First-principles data

Formula & Symmetry & Method & Calculated band gap [eV] \\
\hline
AlCa2CrF10 & P-1, #2 & HSE06 & 5.46 \\
HgS4SnZn2 & I-42m, #121 & HSE06 & 1.91 \\